Compound  System  Functional  Remark  Result
a-HfO₂ on monolayer MoS₂  O atom (bonded to 3 Hf at 1.98 to 2.23 Å; 1.4 Å from the defect's centre; 4.5 Å into the amorphous HfO2 from the interface) at interstitial H (charge +1; 3.7 Å into the amorphous HfO2 from the interface) in a stack  PBEsol ΔSCF on HSE06+D3(BJ) geometries  atoms' shifts narrowly missed their lab check; one small model of the interface  O 1s core-level shift with respect to the mean binding energy in the interior of a-HfO₂ without the defect 0.46 eV; initial-state O 1s CLS vs. the mean line of the defect-free a-HfO₂ interior 0.35 eV; core-hole screening part of the oxygen 1s XPS peak shift from the mean position inside the defect-free amorphous HfO₂ layer 0.11 eV
shorted metal-ferroelectric-metal structure of Pca2_1 HfO₂(001) with Ir(111) as top and bottom electrodes  MFM stack with abrupt interfaces, single-domain FE of 8 cation layers, FCC iridium strained to the FE lattice, P counted from nonpolar cubic fluorite  PBEsol on r²SCAN+rVV10 geometries  not checked against measurements; the electrode is strained by up to 6.4%  out-of-plane E-field in the film (negative if depolarizing) 0.2 MV/cm
shorted metal-ferroelectric-metal structure of Pca2_1 Hf₀.₅Zr₀.₅O₂(111) with Ru(0001) as top and bottom electrodes  6 cation monolayers, chemically ordered, hcp Ru epitaxially strained to the film, sharp interfaces, monodomain, P referenced to Fm-3m fluorite, 1/2 ML H added at the top interface (1 ML = one per outermost cation), P pointing down  PBEsol on r²SCAN+rVV10 geometries  not checked against measurements; includes any change in the interface's reconstruction  energy change from the stoichiometric interface (relative to H2 at 0 K, uncorrected) -0.33 eV per H added
regular O atom near the a-Al₂O₃/a-InGaZn₄O₇ interface  6.7 Å into the amorphous InGaZn4O7 from interface 2, total charge +1, reaction: O-H → H on another O, sought towards the channel's middle  HISS + transition-state theory with a kT/h prefactor  one path at one site in one model; the products have a lower arrangement; not checked against measurements  log10 of the ZPE-corrected reverse rate constant in s⁻¹ at 125 °C 7.9; log10 of the ZPE-corrected reverse rate constant in s⁻¹ at 400 °C 10.2
an adlayer of atomic W on Si-terminated tetragonal WSi2(112)  1.24 nm² cell  r²SCAN+rVV10//rev-vdW-DF2  not checked against measurements  average formation energy per adsorbate at a coverage of 0.8 nm⁻², relative to bulk W 1.53 eV; average formation energy per adsorbate at a coverage of 17.7 nm⁻², relative to bulk W 0.97 eV; average formation energy per adsorbate at a coverage of 19.3 nm⁻², relative to bulk W 1.02 eV
clean RuAl(110) surface  surface Ru atom (bonded to 6 Al and 4 Ru, and to C and O of the adsorbate; 0.1 Å above the adsorbate-free surface's top heavy atom) beside intact adsorbed HCHO, adsorbed at an areal density of 1.00/nm²  r²SCAN on r²SCAN+rVV10 geometries  -  Ru Bader charge (ground state) -1.22 e; final-state Bader charge of Ru, including the core-hole charge -1.16 e
formation of [Mn(OH)₃(H₂O)₂]⁻ from aqueous [Mn(OH)₂(H₂O)₄] with release of H₂O and H⁺  -  ωB97M-V/SMD//B3LYP-D4 with 12 explicit outer waters  this method missed its lab check; the method's mean absolute error on like measurements is 1.6 log units  dissociation constant (pKa, 25 °C) 12.9; standard reaction Gibbs energy at 25 °C 73.4 kJ/mol
butanal adsorbed on amorphous SiO2 with 4.1 OH per nm²  coverage 0.69 per nm², reacted: its O on 1 Si, 1 of its C on 1 O, inserted into a surface bond, and in the surface 1 Si-O bond opened  RPBE-D3//r²SCAN+rVV10  the same calculation in r2SCAN+rVV10 missed its lab check; one small patch, and a learned potential made the glass; the surface is metastable, as it has a lower form; other products may be lower  energy of reactive adsorption from the gas phase, negative for exothermic adsorption -1.21 eV
H-covered Si₀.₅Ge₀.₅(100) surface (2×1, 1 H on each dimer atom)  etch step (*Ge)2Si(OH)2 + H2O(g) + H2O(g) → (*Ge)Si(OH)3 + *GeH + H2O(g) (H2O breaking the Si-Ge back bond, with a second H2O as the proton's relay; once the site has reacted with 1 H2O), 1.22 nm² slab cell, reaction at the Si with starting bonds of 1.64 and 1.65 Å to O and 2.38 and 2.39 Å to Ge, of which the 2.38 Å one is cleaved  rev-vdW-DF2//r²SCAN+rVV10  r2SCAN+rVV10 missed its lab check on barriers; a higher saddle may lie on the way; one random arrangement of the alloy; the saddle covers only part of the step  energy barrier from the adsorbed reactants to the transition state 1.26 eV; saddle-point energy relative to the separated-reactant asymptote 0.22 eV; reverse activation barrier with respect to the adsorbed final state 1.11 eV
Mo(110) with a terrace Cl coverage of 5.4 nm⁻²  etch step *MoO2Cl + *Cl → MoO2Cl2(g) (the Mo is an adatom, and takes Cl from the terrace), 1.12 nm² surface cell  r²SCAN+rVV10  not checked against measurements  E_des of the gaseous product 5.00 eV
3C-SiC (F-43m) with N on 6.25% of the Si sites (3.0×10²¹ cm⁻³)  periodic array of neutral dopants, at the undoped r2SCAN lattice, site symmetry 3m, no spin-orbit coupling  LAK on r²SCAN geometries  not checked against measurements; one dopant per cell can't show mixed charge states  number of itinerant carriers in the host bands per dopant 0.00
gaseous Fe(PF3)3⁺  cation of: tris(trifluorophosphine)iron  ωB97M-V//ωB97X-D3(BJ)  -  ground-state multiplicity 4